{"compound": "NbWMoS6", "space_group": "No. 156", "system": "vanadium-on-Nb substitution, 1/4 substitution", "method": "HISS", "net spin moment of the cell [μB]": 2.109, "largest spin moment on one atom [μB]": 1.717}
{"compound": "K3InP2", "space_group": "No. 15", "system": "Te-on-P substitution, 1/8 substitution", "method": "r2SCAN+D4", "remark": "doubtful: the moment doesn't fit the electron count, so bands are partly filled on this k-mesh", "net spin moment of the cell [μB]": 0.624, "largest spin moment on one atom [μB]": 0.063}
{"compound": "cubic aluminium antimonide", "system": "Ag-on-Al substitution, 1/27 substitution", "method": "DFT-r2SCAN", "remark": "doubtful: the moment doesn't fit the electron count, so bands are partly filled on this k-mesh", "net spin moment of the cell [μB]": 1.25, "largest spin moment on one atom [μB]": 0.109}
{"compound": "Rb2TiCl4Br2", "space_group": "No. 139", "system": "Se-on-Cl substitution, 1/16 substitution", "method": "DFT-PBEsol", "net spin moment of the cell [μB]": 1, "largest spin moment on one atom [μB]": 0.454}